First-principles data

| compound | case | functional | remark | pressure derivative of the migration barrier, dE_m/dP [Å³] | slope of migration energy vs. tensile biaxial strain in the (001) plane [meV/%] | lowest (signed) strain coefficient of the migration energy among orientations, under uniaxial tension along [110] [meV/%] | maximum strain derivative of the migration barrier over orientations, uniaxial stress along [110] (tensile strain positive) [meV/%] |
|---|---|---|---|---|---|---|---|
| silicon (Si) | Zn$_\text{i}$ migration, path: the lowest for long-range travel, charge +2 | HSE06 | the same calculation in r2SCAN missed its lab check | 3.6 | -28 | -22 | -5 |